CaO₃Os (space group Cmcm) was studied in r²SCAN, where its volume equals 11.4 Å3/atom.
Within r²SCAN, Lu₂RuZn (space group P4/mmm) is found to have a volume of 19.4 Å3/atom.
Within r²SCAN, AsKS₂ (space group Cc) is found to have a volume of 29.0 Å3/atom.
Within r²SCAN, HgLi₂ (space group P6/mmm) is found to have a volume of 17.1 Å3/atom.